Calculated properties

We ran r²SCAN on AlGa5Mg6 (space group #71) and found that its unscreened plasma energy of the conduction electrons is 8.36 eV, its smallest principal Drude plasma energy ħω_p is 7.58 eV, its ħω of the lowest plasmon is 13.24 eV, its −Re(ε)/Im(ε) at a wavelength of 633 nm is 0.70, its solar absorptance at zero transmittance is 18 % and its luminous transmittance T_lum for a 10 nm thin film is 15 %.